First-principles data

## V_S + O near the interface of amorphous HfO2 on single-layer WS2, 1.5 Å from interface 1 in monolayer WS2
r2SCAN+rVV10 results
remark: one site in one model; not checked against measurements
passivation energy relative to molecular O2, E_F at mid-gap of single-layer WS2, negative when exothermic: -4.60 eV
passivation reaction energy (negative if exothermic) from H2O, releasing H2 (Fermi level at mid-gap of monolayer WS2): -2.12 eV

## rutile (titanium dioxide), palladium replacing titanium (Pd_Ti), total spin moment of 1 μB in the -1 charge state and 2 μB in the -2 charge state
r2SCAN + one-dimensional multiphonon theory with HSE06 coupling results
remark: a lower electronic state was found; depends on the cell's size; the host also self-traps holes; from an extrapolated curve; other routes probably dominate; such values missed their lab check badly, and real capture can be far faster
direct MPE hole capture cross section at 300 K (initial charge -2): 1.1e-21 cm²

## dissociation of adsorbed HCOOH into adsorbed HCO and OH on Rh(111) with 1.9 cyclopentadienyl (Cp) per nm² already adsorbed, surface cell area 1.57 nm²
optB88-vdW//rev-vdW-DF2 results
remark: the same calculation in rev-vdW-DF2 missed its lab check on clean surfaces' barriers; the clean surface's cell may differ in width
difference in gas-referenced transition-state energy between the covered and clean surfaces (covered − clean): -0.14 eV

## fluorine atom adsorbed on the (111) surface of molybdenum, most favorable site, 1.9 F atoms nm⁻²
rev-vdW-DF2 results
vertical position of F above the clean surface's outermost atoms: 1.34 Å
nearest-neighbor F–Mo distance: 2.11 Å
AIM atomic charge q_F: -0.72 e

## IrO2 (P42/mnm), Ca migration by the vacancy mechanism, on Ir's site, paired with a vacancy of Ir
r²SCAN results
remark: a structure wasn't relaxed in its final electronic state
Bader charge of Ca in the lowest-energy configuration: 1.59 e
magnetic moment of the calcium atom in the minimum-energy configuration: 0.02 μB
relaxation volume in the lowest-energy state: 2.8 Å3
shortest Ca-O distance in the lowest-energy state: 2.14 Å

## RhSi (Pnma), free-standing 1.91 nm thick (001) film, 24 atomic layers, both faces Si-terminated and cut 0.93 Å above the next Rh layer, 300 K, current along [010], by projection on atomic spheres
r²SCAN results
relative contribution of atomic layer 1 from the top (silicon) to the ballistic conductance: 3.0 %
relative contribution of atomic layer 2 from the top (rhodium) to the ballistic conductance: 6.7 %
relative contribution of atomic layer 3 from the top (rhodium) to the ballistic conductance: 9.3 %
relative contribution of atomic layer 4 from the top (silicon) to the ballistic conductance: 1.3 %
relative contribution of atomic layer 5 from the top (silicon) to the ballistic conductance: 1.3 %
relative contribution of atomic layer 6 from the top (rhodium) to the ballistic conductance: 6.5 %

## quartz (silica) (P3221), germanium replacing silicon adjacent to tin replacing silicon (Ge_Si–Sn_Si), total spin moment of 0 μB in the 0 charge state and 1 μB in the -1 charge state
DD-r2SCAN results
remark: the same atoms are lower as another defect; such values missed their lab check
E_rel (q = 0, from the q = -1 geometry): 2.30 eV
E_rel (q = -1, from the q = 0 geometry): 1.83 eV

## amorphous Ga-Zn mixed oxide with a molar Ga-to-Zn ratio of 2:1, Ga atom (bonded to 5 O; 2.58 Å from the defect) at interstitial H (charge -1; as a hydroxyl; nearest metals Ga at 2.4 Å, Ga at 2.6 Å, Ga at 2.8 Å, Ga at 2.9 Å and Ga at 3.1 Å)
HSE06 on r2SCAN geometries results
remark: such values missed their lab check; a learned potential made the glass; metals trap two of the electrons
nuclear quadrupole coupling constant C_Q of ⁷¹Ga: -17.3 MHz

## reaction CoCp(CO)2* → CoCp(CO)* + CO* on Co/Si-terminated CoSi(100) precovered with 15.4 H per nm², surface cell area 1.56 nm²
harmonic transition-state theory on RPBE//rev-vdW-DF2 results
remark: the barrier may be too high, as the path starts above the reactants' lowest state; may be too fast, as any rise to the separated fragments isn't counted; the reactant is unbound in this method, so this means little
log10 of the forward rate constant in s⁻¹ at 200 °C: 2.9
log10 of the forward rate constant in s⁻¹ at 300 °C: 4.6
log10 of the forward rate constant in s⁻¹ at 400 °C: 5.8

## amorphous In-Zn mixed oxide with a molar In-to-Zn ratio of 1:1, O atom (bonded to 1 In and 3 Zn; 3.05 Å from the defect) at an O vacancy holding one H (charge +1; as H on metal; the missing O was bonded to 1 In and 2 Zn; nearest metals Zn at 1.8 Å, In at 2.1 Å, Zn at 2.4 Å, Zn at 3.4 Å and Zn at 3.5 Å)
HSE06 on r2SCAN geometries results
remark: such values missed their lab check; a learned potential made the glass; the structure isn't a minimum in HSE06
¹⁷O quadrupole coupling constant (C_Q): -1.31 MHz

## aqueous reaction C6H16Si4 (SMILES C1[SiH]2C[SiH]3C[SiH]1C[SiH](C2)C3) + HF → C6H17FSi4 (SMILES C[SiH]1C[SiH]2C[SiH](F)C[SiH](C1)C2), pure water as a continuum only, non-dissociated solutes at 1 mol/L
DLPNO-CCSD(T)/CBS//B3LYP-D4 plus ωB97M-V/SMD solvation results
remark: checked against only a few measurements; the continuum hydrates HF too weakly
reaction free energy at 25 °C: -93.7 kJ/mol

## pristine ZrN(100), ordered monolayer of the carboxylic acid C9H18O2 (R-COOH → RCOO* + ½ H2, R = octyl), 3.82 molecules/nm², 2 per cell
BEEF-vdW on rev-vdW-DF2 geometries results
remark: not checked against measurements
reaction energy per molecule relative to the uncoated surface and gas-phase molecules (negative = favorable): -3.33 eV
work function of the bare surface: 2.70 eV

## Ru–CH3C(O)CHC(CH2)O bond cleavage in Ru(CH3C(O)CHC(CH2)O)(acac)2*, giving Ru(acac)2* and CH3C(O)CHC(CH2)O*, on ruthenium(10-11), acac: acetylacetonate
harmonic transition-state theory on RPBE//rev-vdW-DF2 results
log10 of the reverse rate constant in s⁻¹ at 300 °C, per site at unit coverages: 2.8

## beta-Ga2O3 (C2/m), Ca on Ga's site next to a vacancy of Ga, on the Ga site with 4 O neighbours at a mean 1.84 Å and the Ga site with 4 O neighbours at a mean 1.84 Å, net spin 4 μB at charge +2 and 3 μB at charge +1, in a metastable form at charge +1
HSE06 results
remark: it has rearranged away from the named sites; one charge is never the lowest (negative U); the same atoms are lower as another defect; the spin is unsure; such energies were too low in their lab check
vertical transition energy for radiative electron capture, initial charge state +2: 2.19 eV

## copper (Fm-3m), random substitution of copper by fluorine, c = 5.8/100 per lattice site
r2SCAN on PBEsol geometries results
remark: many defects may have changed form on relaxing
approx. Cu share of PDOS(E_F): 98 %
approx. F share of PDOS(E_F): 2 %

## ferroelectric orthorhombic hafnia, aluminum replacing hafnium adjacent to nitrogen replacing oxygen (Al_Hf–N_O), charge -1, spin 1/2, on the O site with 3 Hf at a mean 2.10 Å, about C1 symmetry, nucleus: Hf with 6 O at 2.02 to 2.31 Å and 1 N at 2.22 Å, 2.22 Å from the atom with the most spin, mean of 2 alike
r2SCAN on HSE06 geometries results
remark: the electron may be partly the host's own; the isotropic part lacks core polarization
Hf-177 isotropic HFCC: -21.9 MHz
axial part (A∥ − A_iso)/2 of the ¹⁷⁷Hf hyperfine tensor: 0.60 MHz

## gas-phase oxidative addition Ru(cod)(CO)2 + H2O → RuH(cod)(OH)(CO)2, cod: 1,5-cyclooctadiene
PBE0-D3(BJ)//ωB97X-D3(BJ) results
remark: the same calculation in ωB97M-V missed its lab check on transition metals' reaction enthalpies
heat of reaction ΔH at 298 K: -10.3 kJ/mol

## amorphous phase of In-Ga-Zn-O with 3:1:2 cation stoichiometry, O atom (bonded to 1 In, 1 Ga and 2 Zn; 3.76 Å from the defect) at interstitial H (charge +1; as a hydroxyl; nearest metals Zn at 2.4 Å, In at 2.5 Å, Zn at 2.7 Å, In at 2.8 Å and Ga at 2.8 Å)
r²SCAN results
remark: such values missed their lab check; a learned potential made the glass
¹⁷O quadrupole coupling constant (C_Q): -1.65 MHz
quadrupolar asymmetry: 0.81

## alpha-Al2O3 (R-3c), As on Al's site, net spin 0 μB at charge 0 and 1 μB at charge -1
DD-r2SCAN results
remark: from an extrapolated curve; such barriers missed their lab check, and real ones can be far lower
classical thermal barrier for electron capture from the 1D configuration-coordinate model, starting charge state 0: 0.01 eV

## gas-phase dissociative electron attachment e⁻ + NiF(iPr-amd) → Ni(iPr-amd) + F⁻, iPr-amd: N,N'-diisopropylacetamidinato
ωB97M-V//ωB97X-D3(BJ) results
remark: not checked against measurements
0 K thermochemical threshold energy: 1.69 eV

## hexagonal boron nitride, boron-on-nitrogen antisite adjacent to carbon replacing nitrogen (B_N–C_N), at the measured lattice, charge 0, spin 1/2, about C1 symmetry, nucleus: B with 2 N at 1.44 to 1.48 Å and 1 B at 1.76 Å, 1.76 Å from the atom with the most spin
HSE06 results
remark: in a test radical the isotropic part was over 25% off the all-electron value
¹¹B Fermi contact term A_iso: 37.0 MHz
dipolar hyperfine coupling T of ¹¹B (A∥ = a_iso + 2T): 9.30 MHz

## single platinum adatom at a close-packed step of Nb(110)
r2SCAN+rVV10 results
remark: this method missed its lab check on barriers; the slab's magnetism may be an artefact
step-edge diffusion barrier (hopping along the step's foot): 0.544 eV

## GaAlSb2 (P-4m2), interstitial zinc atom (Zn_i), chemically ordered alloy
DD-RSH-CAM results
remark: a further charge may be stable; a lower state may be missing; this method missed its lab check
highest stable charge state: 1 e
lowest stable net charge: 0.00 e

## (100) silicon substrate, originally bare with buckled dimers in a p(2×2) pattern, that has taken up 8.5 × 10¹⁴ Cl atoms cm⁻², recoil ejection of Cl from the surface, 4.509 eV Cl recoil perpendicular to and away from the surface, outermost site, 1 Cl–Si surface bond, cell area 1.18 nm², 0 K, one run
r2SCAN molecular dynamics results
remark: may be off, as the trajectory didn't conserve energy well
ejection angle from the surface normal as the Cl3Si clears the surface: 20 °
in-plane centre-of-mass kinetic energy of the Cl3Si group as it comes free: 0.04 eV
rotational and vibrational kinetic energy of Cl3Si on leaving the surface: 0.77 eV
total kinetic energy of the slab atoms at the moment the Cl3Si comes clear: 0.20 eV
maximum slab-atom displacement d_max as the Cl3Si clears the surface: 0.86 Å

## a-HfO2/a-In2O3 stack, O vacancy with added 2 F (charge 0; 5.5 Å into the amorphous In2O3 from the interface; nearest its centre are In at 1.3 Å, F at 1.4 Å and O at 2.1 Å) in a stack
PBEsol on HSE06 geometries results
remark: atoms' shifts narrowly missed their lab check; one small model of the interface; includes a wider rearrangement of the stack
defect-induced initial-state ΔE_B(O 1s) for one atom at a distance of 5.8 Å from the defect center: 0.16 eV

## β-Si3N4(0001) (NH2: 6.0 nm⁻², NH: 6.0 nm⁻²), etch step (*N)2SnF2 + HCl(g) → (*N)SnClF2 + *NH (HCl breaking the Sn-N back bond; once the site has reacted with 1 HF; Sn in place of the reacting Si atom; the site also has a dative bond to *NH2), 1.50 nm² surface cell
HSE06-D3(BJ)//r2SCAN+rVV10 results
remark: not checked against measurements; a proton is already shared or passed in the adsorbed state
reactant adsorption energy (negative if bound): -1.19 eV

## zinc-blende SiGe (F-43m), Ni on Si's site, an ordered alloy, charge +1, spin 1/2, about C3v symmetry, nucleus: Ni with 4 Ge at 2.31 to 2.35 Å, part of the defect and with the most spin
HSE06 results
remark: sensitive to the k-mesh
Voronoi atomic spin population ρ: 0.688 electrons
local s-channel spin population (PAW-sphere projection): 0.002 electrons
p-projected spin magnetization within the atom's PAW sphere: 0.036 electrons
d-orbital spin population in the atom's PAW sphere: 0.544 electrons

## the reaction CNH2* → CNH* + H* on Al-terminated NiAl(100)
rev-vdW-DF2 results
remark: this method missed its lab check
activation energy (E_a) relative to the adsorbed reactant state: 0.94 eV

## a-Si2N2O carrying 1.7 NH2, 3.4 OH and 3.4 NH groups per square nanometre, O atom (in HO2; bonded to O, and to Si of the surface) of the adsorbed product of the step NH2* + H2O2 → OOH* + NH3, surface concentration Γ = 0.85 nm⁻²
PBEsol ΔSCF on r2SCAN+rVV10 geometries results
remark: not checked against measurements; one small patch, and a learned potential made the glass; the surface is metastable, as it has a lower form; the product may have lower forms; less sure, as electrons probably drifted into a level that the hole pulls down
O 1s binding energy shift relative to the O atom bonded to H and O in gas-phase H2O2: -2.66 eV

## amorphous Ga-Zn mixed oxide with a molar Ga-to-Zn ratio of 1:1, O atom (neighbours Ga at 1.83 Å (which has 4 O), Zn at 1.91 Å (4 O), Zn at 1.94 Å (3 O); 3.03 Å from the defect) at an O vacancy (charge 0; the missing O was bonded to 1 Ga and 2 Zn; nearest metals Ga at 1.5 Å, Zn at 1.6 Å, Zn at 1.8 Å, Zn at 2.9 Å and Zn at 3.8 Å), spectrum broadened by 1 eV, photon energies calibrated using the experimental ZnO peak
r2SCAN with half a core hole results
remark: such values missed their lab check; a learned potential made the glass
O K-edge XANES onset energy at σ = 0.25 Mb: 531.99 eV
centroid energy of the O K-edge absorption spectrum between 528 and 548 eV: 538.87 eV
photon energy of the 1st of 2 absorption maxima at the oxygen K edge: 536.5 eV
O K-edge NEXAFS peak energy (2nd peak out of 2): 539.8 eV

## a-Al2O3/a-InGa3Zn2O8 stack, O atom (bonded to 4 Al at 1.89 to 2.13 Å; 2.6 Å from the defect's centre; 1.9 Å into the amorphous Al2O3 from the interface) at an O vacancy (charge 0; 1.9 Å into the amorphous Al2O3 from the interface) in a stack
HSE06 ΔSCF results
remark: atoms' shifts narrowly missed their lab check; one small model of the interface
ΔE_B(O 1s) referenced to the average line position inside the a-Al2O3 layer without the defect: 0.48 eV

## a free-standing (001) film of 6 cation layers cut from tetragonal (P42/nmc) ZrO2, indexed on a 3.6 × 3.6 × 5.2 Å cell, with 2 × (O added as a peroxide) on each face per 26 Å² cell
r2SCAN on r2SCAN+rVV10 geometries results
remark: not checked against measurements; the bare film is only metastable
surface peroxide formation energy E_f per extra O atom (bare slab reference, O2 reservoir, negative if favorable): 0.431 eV